Ba1 Mn2 O5 Sr1 (P4/mmm) / r²SCAN+U / E(VB) − E(VB−1) in the spin channel of the valence-band maximum: 0.00 eV
Li2V(CO3)2 (P21/c) / r²SCAN+U / E(VB) − E(VB−1) in the spin channel of the valence-band maximum: 0.14 eV